Computed values

amorphous In-Ga-O with In:Ga = 2:1, In atom (neighbours O at 2.08, 2.08, 2.14, 2.23 and 2.24 Å; nearest metal Ga at 2.93 Å; 4.87 Å from the defect) at an O vacancy (charge +1; the missing O was bonded to 4 In; nearest metals In at 2.1 Å, In at 2.2 Å, In at 2.3 Å, In at 2.7 Å and Ga at 3.6 Å) / DFT (r2SCAN) (remark: a learned potential made the glass; this form is never the stable one in HSE06) / s-orbital spin population in the atom's PAW sphere: 0.003 electrons / p-orbital spin population in the atom's PAW sphere: 0.002 electrons / d-projected spin population within the atomic PAW sphere: 0.000 electrons
a-InGaZnO<sub>4</sub> at a low density of 5.53 g/cm³, In atom (neighbours O at 2.17, 2.17, 2.20, 2.22, 2.29 and 2.31 Å; nearest metal Zn at 3.04 Å; 4.66 Å from the defect) at an O vacancy (charge +1; the missing O was bonded to 1 Ga and 2 Zn; nearest metals Ga at 1.6 Å, Zn at 1.9 Å, Ga at 3.0 Å, Zn at 3.2 Å and Ga at 3.7 Å) / HSE06 on r2SCAN geometries (remark: a learned potential made the glass; this form is never the stable one in HSE06) / s-orbital spin population in the atom's PAW sphere: 0.001 electrons / p-orbital spin population in the atom's PAW sphere: 0.000 electrons / d-projected spin population within the atomic PAW sphere: 0.000 electrons
amorphous mixed oxide of indium, gallium and zinc in the atomic proportions 5:1:6, Zn atom (neighbours O at 1.96, 1.97, 1.97 and 2.14 Å; H at 1.73 Å; nearest metal Zn at 2.65 Å; 1.73 Å from the defect) at interstitial H (charge 0; as H on metal; nearest metals Zn at 1.7 Å, Zn at 1.7 Å, In at 3.0 Å, Ga at 3.3 Å and Zn at 3.7 Å) / DFT (r2SCAN) (remark: a learned potential made the glass; the structure isn't a minimum in HSE06; this form is never the stable one in HSE06) / s-orbital spin population in the atom's PAW sphere: -0.010 electrons / p-orbital spin population in the atom's PAW sphere: -0.006 electrons / d-projected spin population within the atomic PAW sphere: 0.090 electrons
amorphous Ga-Zn-O with Ga:Zn = 1:2, H atom (neighbours Zn at 1.68 Å (which has 3 O), Zn at 1.85 Å (4 O); nearest O at 2.51 and 2.54 Å) with the most spin in its sphere at interstitial H (charge 0; as H on metal; nearest metals Zn at 1.7 Å, Zn at 1.9 Å, Ga at 2.9 Å, Zn at 3.6 Å and Ga at 3.7 Å) / HSE06 on r2SCAN geometries (remark: a learned potential made the glass; the structure isn't a minimum in HSE06; this form is never the stable one in HSE06) / s-orbital spin population in the atom's PAW sphere: 0.210 electrons